Be4Se3S in P63mc, As on Se's site
functional: the study of a defect (r²SCAN, along one configuration coordinate)
room-temperature width of the acceptor's emission band: 0.42 eV
defect's Huang-Rhys factor: 7.2

NiFe2InTe3 in C2/m, no. 12
functional: r²SCAN
largest atomic moment: 2.92 μB
magnetisation: 0.00 T
size of the spin polarisation at Fermi level: 0.00 %
lead of parallel spins over the best other order: -14 meV per magnetic atom

Zn3Be8GaTe12 in P1, no. 1, ISPIN = 1
functional: r²SCANh
formation energy: -0.47 eV per atom

Rh2PtGeBi2 in P6_3/mmc, no. 194
functional: r²SCAN+rVV10
density: 12.51 g/cm³
cohesive energy: 4.70 eV/atom
states at Fermi level: 0.497 per eV per atom